First-principles data

formula	system	method	remark	initial-state O 1s core-level shift (CLS) from the mean O binding energy in the defect-free film [eV]	defect-induced initial-state shift in the O 1s binding energy of the same atom [eV]
low-density amorphous structure of InGaZnO₄ at 5.24 grams per cubic centimetre	O atom (bonded to 2 In, 1 Ga and 1 Zn; 2.65 Å from the defect) at an O vacancy holding one H (charge -1; as H on metal; the missing O was bonded to 2 In and 2 Zn; nearest metals In at 1.7 Å, Zn at 1.8 Å, In at 2.1 Å, Zn at 2.3 Å and Ga at 3.4 Å)	DFT (r2SCAN)	not checked against measurements; a learned potential made the glass; it may ionize in a larger cell; metals trap two of the electrons, and in HSE06 such forms are almost never as stable as charge +1; without the cell's charged background, about 0.2 eV higher per unit of positive charge; with the core hole its sign may differ	-0.12	0.01